## AlN, Ge on the Al site complexed with Zr on the Al site, charge +1, spin 1/2, about Cs symmetry, nucleus: N with 1 Ge at 1.89 Å and 3 Al at 1.91 to 1.93 Å, 5.02 Å from the atom with the most spin
DD-PBE0 on HSE06 geometries results
remark: this charge is never the stable one
isotropic ¹⁴N hfcc: 4.82 MHz
axial part b of the ¹⁴N hyperfine interaction (A∥ = a_iso + 2b): 0.38 MHz
¹⁴N nuclear quadrupole coupling constant: 1.80 MHz
spin density integrated over the atom's Voronoi cell: 0.008 electrons